Simulation summary

| Crystal | System | Theory | Remark | Result |
|---|---|---|---|---|
| bond-breaking step SiH4* → SiH3* + H* on chlorine-precovered rhodium (111), 7.0 Cl nm⁻² | 1.01 nm² surface supercell | harmonic transition-state theory on rev-vdW-DF2 | this method missed its lab check on clean surfaces' barriers; an adsorbed state may be short-lived | log10(k_rev/s⁻¹) at 300 °C, per site at unit coverages 12.1 |
| surface decomposition of CH3CH2C* to CH3CHC* + H* on the Si termination of tetragonal-phase MoSi2(112) | - | harmonic transition-state theory on optB88-vdW//rev-vdW-DF2 | the same calculation in rev-vdW-DF2 missed its lab check on barriers; the surface itself rearranges | log10(k_rev/s⁻¹) at 300 °C, per site at unit coverages 4.6 |
| Si2H6* → 2 SiH3* on O-precovered Mo(110) (8.0 O/nm²) | 1.12 nm² surface supercell | harmonic transition-state theory on rev-vdW-DF2 | this method missed its lab check on clean surfaces' barriers; the layer rearranges into a higher form than its reference, and a lower one may exist; an adsorbed state may be short-lived | log10(k_rev/s⁻¹) at 300 °C, per site at unit coverages 4.3 |
| dissociation of adsorbed SiH2Br into adsorbed SiHBr and H on W(110) | - | harmonic transition-state theory on r2SCAN+rVV10//rev-vdW-DF2 | the same calculation in rev-vdW-DF2 missed its lab check on barriers | log10(k_rev/s⁻¹) at 300 °C, per site at unit coverages 8.1 |
| reaction Co(CO)* → Co* + CO* on Si-terminated CoSi2(111) precovered with 2.7 Co per nm² | 1.12 nm² surface supercell | harmonic transition-state theory on r2SCAN+rVV10//rev-vdW-DF2 | the same calculation in rev-vdW-DF2 missed its lab check on clean surfaces' barriers; may include the slab's own magnetism; the program warned about an electronic state; only an estimate, as no saddle converged | log10(k_rev/s⁻¹) at 300 °C, per site at unit coverages 2.2 |
| Co(CO)(a) → Co(a) + CO(a) on the CoAl(110) surface terminated by both Al and Co | - | harmonic transition-state theory on RPBE//rev-vdW-DF2 | may include the slab's own magnetism; the program warned about an electronic state | log10(k_rev/s⁻¹) at 300 °C, per site at unit coverages 6.6 |
| the reaction TaBr3* → TaBr2* + Br* on Si-terminated TaSi2(10-12) | - | harmonic transition-state theory on RPBE//rev-vdW-DF2 | - | log10(k_rev/s⁻¹) at 300 °C, per site at unit coverages 9.5 |
| dissociation of adsorbed SiH3Cl into adsorbed SiH3 and adsorbed Cl on the Si-terminated (021) surface of C49-TiSi2 (indexed with a < c < b) | - | harmonic transition-state theory on RPBE//rev-vdW-DF2 | further bonds break past the saddle | log10(k_rev/s⁻¹) at 300 °C, per site at unit coverages 2.8; reactive sticking coefficient at 300 °C (log10) -7.3 |
| reaction Ni(tmeda)Cl* + AlH(CH3)2Cl* → Ni(tmeda)(CH3)Cl* + AlH(CH3)Cl* on Al/Ni-terminated NiAl(110) | tmeda: tetramethylethylenediamine | harmonic transition-state theory on RPBE//rev-vdW-DF2 | a bond is so stretched that an adsorbate may be little more than its pieces; only an estimate, as no saddle converged; further bonds break past the saddle | log10(k_rev/s⁻¹) at 300 °C, per site at unit coverages 0.1 |
| transfer of one nitrogen atom from adsorbed MoN(CO)2 to the Mo/N-terminated β-Mo2N(001) surface to leave adsorbed Mo(CO)2 | - | harmonic transition-state theory on r2SCAN+rVV10//rev-vdW-DF2 | the same calculation in rev-vdW-DF2 missed its lab check on barriers; the surface itself rearranges; the barrier may be far too high, as the path may not begin at the reactant's lowest pose | log10(k_rev/s⁻¹) at 300 °C, per site at unit coverages 2.0 |
| reaction Ru(dmbd)(CO)3* + O* → Ru(CO)3* + CH3C(CH2)C(CH2)(CH3)O* on Ru(10-11) | dmbd: 2,3-dimethylbutadiene | harmonic transition-state theory on rev-vdW-DF2 | this method missed its lab check on barriers; a ligand is bound by another atom than usual; a much lower path may exist | log10(k_rev/s⁻¹) at 300 °C, per site at unit coverages 1.2 |
| SiCH3 + H → CH4 + Si (all species adsorbed on Ni-terminated δ-Ni2Si(100), indexed with b < a < c) | - | harmonic transition-state theory on r2SCAN+rVV10//rev-vdW-DF2 | the same calculation in rev-vdW-DF2 missed its lab check on barriers; the surface itself rearranges | log10(k_rev/s⁻¹) at 300 °C, per site at unit coverages -3.7 |